First-principles data

Task: estimate the r2SCAN result for CuZnSe2 in P3m1.
Answer: unscreened plasma energy of free electrons 3.28 eV, least unscreened plasma energy over polarisations 2.72 eV, lowest plasmon 1.90 eV, width of clear window above plasmon 0.10 eV, sunlight absorbed by an opaque piece 57 % and daylight through a 10 nm film 89 %

Task: estimate the r2SCAN result for CaNi4Sn12 in Im-3.
Answer: unscreened plasma energy of free electrons 3.47 eV, lowest plasmon 14.16 eV, plasmonic quality −ε1/ε2 at 633 nm 0.31, sunlight absorbed by an opaque piece 31 %, daylight through a 10 nm film 14 % and mean interband ε2 from 800 to 2500 nm 61